orthorhombic TaTiNb₅Pd in Immm (ε = +2.4% along [100], all other strain components zero) was studied in PET-MAD-S 1.6 (machine-learned potential), where its E_strain equals 5.752 meV/atom and its uniaxial stress σ (positive in tension) equals 4.327 GPa. Within PET-OMat-S (machine-learned potential), triclinic CuInSnTeSe₃ in P1 ([010] axis strained uniaxially by +1.2%) is found to have an E_strain of 0.353 meV/atom and a uniaxial stress σ (positive in tension) of 0.320 GPa. Within DFT-PBEsol, In2GaAlO6 in Cm (-0.5% biaxial strain in the (010) plane) is found to have an E_strain of 0.654 meV/atom and an avg. in-plane stress (+ = tension) of -1.498 GPa. Within LAK, hexagonal close-packed aluminum (applied [0001]–[112̄0] shear of +3.6%) (remark: doubtful: the k-mesh, or the interpolation on it, may be too coarse) is found to have an E_strain of 2.760 meV/atom and a shear stress τ of 1.202 GPa. Li2PbSnS2Se2 in P2 (+1.5% biaxial strain in the (001) plane) was studied in PET-OMat-S (machine-learned potential) (remark: doubtful), where its E_strain equals 0.590 meV/atom and its avg. in-plane stress (+ = tension) equals 0.074 GPa. Within DFT-PBEsol, tetragonal AgCuInGaSe₄ in I4̄ ((100) in-plane biaxial strain of +1%) is found to have an E_strain of 0.812 meV/atom and an avg. in-plane stress (+ = tension) of 0.578 GPa. tetragonal Nb₅Te₄ in I4/m ([001] axis strained uniaxially by +1%) was studied in DFT-r2SCAN (remark: doubtful), where its E_strain equals 0.446 meV/atom. triclinic Sb₄Ta₂O₁₁ in P1̄ ((001) in-plane biaxial strain of +1.5%) was studied in MACE-MPA-0+D3(BJ) (machine-learned potential), where its E_strain equals 3.595 meV/atom and its avg. in-plane stress (+ = tension) equals 2.417 GPa. Within DFT-r2SCAN, rhombohedral ordered Cd₀.₈Hg₀.₂Se₀.₄Te₀.₆ in R3m ([112̄0] axis strained uniaxially by +2.4%) is found to have an E_strain of 2.198 meV/atom and a uniaxial stress σ (positive in tension) of 0.948 GPa. Within PET-MAD-S 1.6 (machine-learned potential), trigonal MgTiF₆ (magnesium hexafluorotitanate) in P3̄1c ([0001] axis strained uniaxially by +3%) is found to have an E_strain of 3.352 meV/atom and a uniaxial stress σ (positive in tension) of 3.001 GPa. Within PET-OMAD-S (machine-learned potential), monoclinic ordered Ge₀.₅Sn₀.₅S₀.₂₅Te₀.₆₂₅Se₀.₁₂₅ in P2/m ((001) in-plane biaxial strain of +3%) is found to have an E_strain of 8.191 meV/atom and an avg. in-plane stress (+ = tension) of 1.692 GPa. Within PET-MAD-S 1.6 (machine-learned potential), beta-cristobalite silica in I4̄2d ((100) in-plane biaxial strain of +1.2%) is found to have an E_strain of 1.269 meV/atom and an avg. in-plane stress (+ = tension) of 1.196 GPa. Within PET-OMat-S (machine-learned potential), TaNb2Ni2Al7 in Cm (+3% uniaxial strain along [010], other dimensions held) is found to have an E_strain of 11.29 meV/atom and a uniaxial stress σ (positive in tension) of 7.561 GPa. Within r²SCAN+rVV10, baddeleyite-type TaNO (applied [001]–[010] shear of +2.25%) is found to have an E_strain of 1.979 meV/atom and a shear stress τ of 2.653 GPa. HfZrO4 in I41/a (+1% biaxial strain in the (001) plane, other dimensions held) was studied in MACE-MPA-0 (machine-learned potential), where its E_strain equals 3.978 meV/atom and its avg. in-plane stress (+ = tension) equals 5.419 GPa. hexagonal ordered SrAuP₀.₅As₀.₅ in P6̄m2 (ε = +2.4% along [112̄0], all other strain components zero) was studied in MACE-MPA-0 (machine-learned potential), where its E_strain equals 4.873 meV/atom and its uniaxial stress σ (positive in tension) equals 2.595 GPa. Within PET-OMAD-S (machine-learned potential), NiAs-type aluminum phosphide in P6₃/mmc ((112̄0) in-plane biaxial strain of -0.75%) is found to have an E_strain of 0.906 meV/atom and an avg. in-plane stress (+ = tension) of -1.307 GPa. Within DFT-PBEsol, Cd3Zn2Te5 in Cm (-1.6% biaxial strain in the (100) plane) is found to have an E_strain of 3.891 meV/atom and an avg. in-plane stress (+ = tension) of -1.191 GPa. Within PET-OMat-S (machine-learned potential), tetragonal TiFe₂Al in P4/mmm ((100) in-plane biaxial strain of -0.75%) is found to have an E_strain of 1.331 meV/atom and an avg. in-plane stress (+ = tension) of -2.352 GPa. wurtzite CdO in P63mc (+1% uniaxial strain along [11-20]) was studied in DFT-PBEsol, where its E_strain equals 0.208 meV/atom and its uniaxial stress σ (positive in tension) equals 0.414 GPa. Within SevenNet-0 (machine-learned potential), tetragonal ZrSnSe₂S₂ in P4̄ ((110) in-plane biaxial strain of +2.4%) is found to have an E_strain of 2.046 meV/atom and an avg. in-plane stress (+ = tension) of 0.418 GPa. Within AM05, Si in Pm-3m (+1.5% biaxial strain in the (001) plane) (remark: doubtful: the k-mesh, or the interpolation on it, may be too coarse) is found to have an E_strain of 7.450 meV/atom and an avg. in-plane stress (+ = tension) of 4.371 GPa. Hf3Br2Cl4 in P3m1 (-2.25% biaxial strain in the (0001) plane) was studied in rev-vdW-DF2 (remark: doubtful: two programs disagree under rev-vdW-DF2), where its E_strain equals 12.95 meV/atom. orthorhombic ordered Sr₂InZn₃Sn₁.₅Ge₂.₅ in Fmm2 ((001) in-plane biaxial strain of -1.5%) was studied in r²SCAN+rVV10, where its E_strain equals 4.133 meV/atom and its avg. in-plane stress (+ = tension) equals -2.013 GPa. Within DFT-PBEsol, monoclinic ordered Sn₀.₂Ge₀.₈Te in Cm ([100] axis strained uniaxially by +1%) is found to have an E_strain of 0.375 meV/atom and a uniaxial stress σ (positive in tension) of 0.485 GPa. Fe3Ge in Fm-3m (+2% biaxial strain in the (110) plane, other dimensions held) was studied in DFT-PBEsol (remark: doubtful), where its E_strain equals 13.61 meV/atom. trigonal TiPt₂S₅Se in P3m1 ((0001) plane strained biaxially by +2%, remaining dimensions unchanged) was studied in rev-vdW-DF2, where its E_strain equals 9.198 meV/atom and its avg. in-plane stress (+ = tension) equals 3.936 GPa. Within MS-B86bl, rhombohedral In₆AlP₅Sb₂ in R3m ((0001) in-plane biaxial strain of +2.4%) is found to have an E_strain of 11.26 meV/atom and an avg. in-plane stress (+ = tension) of 2.591 GPa. Within r²SCAN+D3(BJ), triclinic Sc₂Si₄O₁₁ in P1̄ ([100] axis strained uniaxially by -1.6%) is found to have an E_strain of 1.679 meV/atom and a uniaxial stress σ (positive in tension) of -2.139 GPa. Zr5Te4 in I4/m (+3% uniaxial strain along [100], other dimensions held) was studied in CHGNet 0.3.0 (machine-learned potential), where its E_strain equals 4.804 meV/atom and its uniaxial stress σ (positive in tension) equals 1.942 GPa. Within DFT-PBEsol, rhombohedral InGaZnO₄ (IGZO) in R3m ((112̄0) in-plane biaxial strain of +3%) is found to have an E_strain of 15.62 meV/atom and an avg. in-plane stress (+ = tension) of 7.381 GPa. monoclinic C₁₃H₆Cl₂N₃O₂ in P2₁/c ((001) plane strained biaxially by -4.5%, remaining dimensions unchanged) was studied in rVV10, where its E_strain equals 5.677 meV/atom and its avg. in-plane stress (+ = tension) equals -1.984 GPa.